DFT results

Calculations on a CdBr2(0001) [4H polytype]/PtS2(0001) stack, coincidence cell 2 with r²SCAN+rVV10 yield a work of separation of 0.214 J/m², a shortest distance across of 3.45 Å and an interface dipole of -0.147 eV.